Calculated properties

the second transition state in the aqueous oxidation of the Si-As bond of SiF3-AsH2 (a cluster model of arsenic-doped silicon) by peracetic acid (3 further explicit waters, etchant at 1 mol/L, multistep oxidation; at this point: As-O forms, Si-As breaks, O-O breaks and H transfer) was studied in B3LYP-D4/C-PCM, where its length of the Si–As bond to the leaving group equals 2.469 Å and its magnitude of the imaginary vibrational frequency equals 453 cm-1.

the first intermediate in the aqueous cleavage of the Si-As bond of SiH2(OH)-AsH2 (a cluster model of arsenic-doped silicon) by OH⁻ with N(CH3)4⁺ (3 further explicit waters, etchant at 1 mol/L, its parts already together, associative path; at this point: adduct) was studied in B3LYP-D4/C-PCM, where its length of the Si–As bond to the leaving group equals 2.694 Å.